Calculated properties

AlGaCu in No. 129 was studied in SOGGA, where its density of states within about 0.2 eV of the Fermi level equals 0.283 states/eV per atom, its Drude plasma energy (mean over directions) equals 7.906 eV, its Drude plasma energy (in the basal plane) equals 8.037 eV, its Drude plasma energy (along c) equals 7.636 eV, its resistivity times mean free path, ρλ (mean over directions) equals 9.246 10⁻¹⁶ Ω m² and its resistivity times mean free path, ρλ (in the basal plane) equals 8.996 10⁻¹⁶ Ω m².

Within BEEF-vdW, AlZnAuSc in No. 216 is found to have a density of states within about 0.2 eV of the Fermi level of 0.304 states/eV per atom, a mean Fermi velocity of 7.879 10⁵ m/s, a Drude plasma energy (mean over directions) of 5.562 eV and a resistivity times mean free path, ρλ (mean over directions) of 13.23 10⁻¹⁶ Ω m².

Within r²SCAN, CuTaTi in No. 129 is found to have a density of states within about 0.2 eV of the Fermi level of 0.897 states/eV per atom.

NbWS2Se2 in No. 160 was studied in LDA, where its density of states within about 0.2 eV of the Fermi level equals 0.464 states/eV per atom.